Simulation summary

r2SCAN+D3(BJ) gives Cu substituting for Ta in 2H-TaSe2 (space group P63/mmc) (1 in 8) a DOS near EF (about ±0.4 eV) of 0.467 states/eV per atom.
r2SCAN meta-GGA predicts that N(i)[0] in CaAuCu4 (space group F-43m, No. 216) (cell size N_atoms = 24) has a DOS near EF (about ±0.4 eV) of 0.329 states/eV per atom.
TASK predicts that I substituting for Te in BaAg3Te3 (space group R-3) (1 in 12) has a DOS near EF (about ±0.4 eV) of 0.480 states/eV per atom.
DFT (PBEsol) predicts that V(Hf)[0] in HfZr3N2 (space group P-3m1, No. 164) (cell size N_atoms = 36) has a DOS near EF (about ±0.4 eV) of 0.749 states/eV per atom.
r2SCAN meta-GGA predicts that a neutral Zr-on-Fe antisite in ScZr2Fe (space group P4mm) (32-atom cell) has a DOS near EF (about ±0.4 eV) of 1.076 states/eV per atom, a spin polarization P close to the Fermi level of -11.00 %, a net spin magnetic moment per cell of 4.545 μB and a max. atomic spin moment ms of 1.900 μB.
r2SCAN meta-GGA gives MgLa2Rh3Ga4 (space group P-4m2) a DOS near EF (about ±0.4 eV) of 0.682 states/eV per atom.
HSE06 hybrid DFT predicts that La2Pd4CuGa3 (space group P-4m2, No. 115) has a DOS near EF (about ±0.4 eV) of 0.529 states/eV per atom.
HSE06 hybrid DFT gives Sr(Rh) in L12 TiRh3 (1 out of 24) a DOS near EF (about ±0.4 eV) of 0.533 states/eV per atom.
DFT (PBEsol) gives Ge substituting for In in Ce2Pd2In (space group P4/mbm) (1 in 6) a DOS near EF (about ±0.4 eV) of 3.583 states/eV per atom and a max. atomic spin moment ms of 0.001 μB.
vdW-DF-C09 gives Ni(Cu) in PdCuF6 (space group R-3, No. 148) (1 out of 4) a DOS near EF (about ±0.4 eV) of 0.362 states/eV per atom, a spin polarization P close to the Fermi level of -75.72 %, a net spin magnetic moment per cell of 4.992 μB and a max. atomic spin moment ms of 1.607 μB.
HSE06 hybrid DFT predicts that MgAu2Zn (space group Immm, No. 71) has a DOS near EF (about ±0.4 eV) of 0.210 states/eV per atom.
AM05 predicts that I(Te) in La3Te4 (space group I-43d, No. 220) (1 out of 16) has a DOS near EF (about ±0.4 eV) of 0.767 states/eV per atom.
HSE06 hybrid DFT predicts that Cl substituting for S in Ti4C2SSe (space group P-6m2) (1 in 4) has a DOS near EF (about ±0.4 eV) of 0.272 states/eV per atom.
HSE06 hybrid DFT predicts that Ge(Al) in Hf2RhAl3 (space group R-3m, No. 166) (doped with 8.33% germanium) has a DOS near EF (about ±0.4 eV) of 0.503 states/eV per atom.
MS-PBEl predicts that W2C (ditungsten carbide) (space group P-31m, No. 162) has a DOS near EF (about ±0.4 eV) of 0.540 states/eV per atom.
r2SCAN+SOC gives Ti(Ta) in TaMo3 (space group P4/nmm, No. 129) (1 out of 8) a DOS near EF (about ±0.4 eV) of 0.440 states/eV per atom.